Calculated properties

Task: estimate the r2SCAN result for a near-interface oxygen vacancy at SiO2/4H-SiC(1-100) (0.4 Å into the amorphous SiO2 from interface 1, at a site bonded to 2 Si, Fermi level at the VBM of 4H-SiC, against O2 molecules) (remark: one site in one model; not checked against measurements).
Answer: formation energy for a defect charge of +2 5.50 eV, formation energy for a defect charge of +1 5.68 eV and formation energy for a defect charge of 0 5.49 eV

Task: estimate the RPBE//rev-vdW-DF2 result for Cu(cyclo[CCH2CH2CHCHCH2CH2CH])(hfac) adsorbed on Al/Cu-terminated θ-CuAl2(101) (hfac: hexafluoroacetylacetonate) (remark: the same calculation in rev-vdW-DF2 missed its lab check).
Answer: formation energy (reference states: Cu(s), CH4(g), H2O(g), HF(g), H2(g)) 21.38 eV

Q: What does r2SCAN give for V_O defect in the interface region of HfSiO4 on Si(001) (4.0 Å into the amorphous HfSiO4 from interface 1, the upper (001) face of Si against HfSiO4, at a site bonded to 2 Hf + 1 Si, Fermi level at the VBM of Si, against O2 molecules) (remark: one site in one model; not checked against measurements)?
A: The formation energy for a defect charge of +1 is 5.39 eV and the formation energy for a defect charge of 0 is 6.03 eV.

Q: What does optB88-vdW//rev-vdW-DF2 give for incoming O atom adsorbed on Ru(10-15) with 8.9 O per nm² already on the surface (1.69 nm² cell) (remark: the same calculation in rev-vdW-DF2 missed its lab check on clean surfaces; the layer rearranges into a lower form than its reference; the search may have missed a lower arrangement of the layer)?
A: The formation energy with H2O(g) and H2(g) as reference states is 0.27 eV.

Task: estimate the optB88-vdW//rev-vdW-DF2 result for CH2 adsorbed on Ir(111) precovered with 1.9 (EtCp) per nm² (1.61 nm² cell) (remark: the same calculation in rev-vdW-DF2 missed its lab check on clean surfaces; an adsorbed state may be short-lived).
Answer: formation energy with CH4(g) and H2(g) as reference states 0.75 eV

Task: estimate the r2SCAN result for Mo on Al's site near the interface of amorphous Al2O3 on amorphous InGaZnO4 (0.6 Å into the amorphous Al2O3 from interface 2, at a site bonded to 4 O, Fermi level at the VBM of amorphous InGaZnO4, against bcc Mo and fcc Al) (remark: one site in one model; not converged with the cell's size; not checked against measurements).
Answer: formation energy for a defect charge of +1 2.98 eV

Task: estimate the HSE06 result for V_O near the Al2O3/In0.5Ga0.5As(001) interface (As-terminated In0.5Ga0.5As) (1.3 Å into the amorphous Al2O3 from interface 2, the lower As-terminated (001) face of In0.5Ga0.5As against Al2O3, at a site bonded to 3 Al, Fermi level at the VBM of In0.5Ga0.5As, against O2 molecules) (remark: one site in one model; includes a wider rearrangement of the stack; not checked against measurements).
Answer: formation energy for a defect charge of +1 5.81 eV

Q: What does RPBE//rev-vdW-DF2 give for cyclo[C(CHCH2)CHCHCHCH](ads) on Rh(100) (remark: the same calculation in rev-vdW-DF2 missed its lab check)?
A: The formation energy with CH4(g) and H2(g) as reference states is 7.20 eV.

Q: What does rev-vdW-DF2 give for SiH2I adsorbed at Co/Si-terminated CoSi(100) with 1.3 nm⁻² of pre-adsorbed iPr-amd (1.56 nm² cell, iPr-amd: N,N'-diisopropylacetamidinate) (remark: this method missed its lab check on clean surfaces)?
A: The formation energy (gas-phase references: SiH4, HI, H2) is -2.84 eV.

Q: What does r2SCAN+rVV10//rev-vdW-DF2 give for CHCHC on η2-CuAl(001) with mixed Al/Cu termination (cell axes ordered b < c < a) (remark: the same calculation in rev-vdW-DF2 missed its lab check)?
A: The formation energy with CH4(g) and H2(g) as reference states is 5.00 eV.

Q: What does HISS give for interstitial O in amorphous In-Ga oxide (In:Ga = 2:1) (at a site where it rests at charge 0 as a peroxide ion, with O bonded to Ga at 1.92 Å, In at 2.18 Å, and O bonded to In at 2.15 Å, In at 2.26 Å, Fermi level at the conduction band minimum, against ½O2) (remark: a learned potential made the glass; not checked against measurements, and a related check on crystals missed; one site in one model)?
A: The energy of formation for charge state 0 is 0.82 eV and the energy of formation for charge state -2 is -1.64 eV.

Task: estimate the rev-vdW-DF2 result for CCN adsorbed on Pt(111) (remark: this method missed its lab check).
Answer: formation energy (gas-phase references: CH4, NH3, H2) 3.83 eV

Task: estimate the r2SCAN+rVV10//rev-vdW-DF2 result for CH3CHCH3 adsorbate on NiAl(100), Al-terminated (remark: the same calculation in rev-vdW-DF2 missed its lab check).
Answer: formation energy with CH4(g) and H2(g) as reference states 1.20 eV